First-principles data

DFT-PBE predicts that CoVP2 [P6_3/mmc] has a K_0 of 184 GPa.

PBE+D3(BJ) predicts that a substitutional N impurity at the S site in 2H-tantalum disulphide [P6_3/mmc] (1 in 16) has a cell parameter a of 3.283 angstrom, a c of 11.73 angstrom, an average nearest-neighbor distance at the 3-coordinate dopant site of 2.031 angstrom and a change in average atomic volume of -1.062 %.

AM05 gives Cl substituting for O in calcite CaCO3 [R-3c] (1 in 24) a net magnetic moment of the simulation cell (spin only) of 1 μ_B and a maximum site-projected spin moment of 0.346 μ_B.

PET-MAD-S 1.6 (machine-learned potential) predicts that a neutral Sn vacancy defect in SnS2 (stannic sulfide) [I-42d] (30-atom cell, Sn-rich) has an E_form of 2.64 eV.

vdW-DF-cx gives a (100)-oriented FeB-type titanium monosilicide surface [Pnma] (9.8 Å film) a density of states N(E) averaged over approximately E_F ± 0.2 eV of 0.577 states/eV per atom.

PBEsol+D3 predicts that a sheet of LiAuI4 [P21/c] (1 layer) has a calculated minimum direct band gap of 0.867 eV.

DFT-PBE predicts that Ruddlesden-Popper Ba2PbO4 [I4/mmm] has a formation energy of -1.97 eV per atom.

PBE+D3 predicts that Bi3SbSeTe5 [Cm] (remark: doubtful: it includes the strain energy of another functional's geometry) has a formation energy of -0.23 eV per atom.

DFT-PBEsol predicts that a (100)-oriented TiMoSi2 surface [Pmn2_1] (3.9 Å film) has an average nearest-neighbor distance ⟨d_NN⟩ of 2.497 angstrom, a slab thickness between the outermost nuclei of 2.292 angstrom and a closest atom–atom distance of 2.489 angstrom.

DFT-PBE gives KRbSn2O3 [R-3m] an effective mass of electrons of 0.24 m0.

DFT-PBEsol gives V substituting for Si (site 1 of 2) in MgZnSi2O6 [R3] (7.14% V) a net magnetic moment of the simulation cell (spin only) of 1 μ_B and a maximum site-projected spin moment of 0.762 μ_B.

SevenNet-l3i5 (machine-learned potential) gives Ti2PBr [P-6m2] a stiffness matrix element C44 of 106.7 GPa, a Voigt-Reuss-Hill Poisson ratio ν_VRH of 0.110, a polycrystalline longitudinal sound velocity of 5.865 km s⁻¹, a polycrystalline shear wave velocity of 3.882 km s⁻¹ and an elastic-constant Debye temperature T_D of 495.3 K.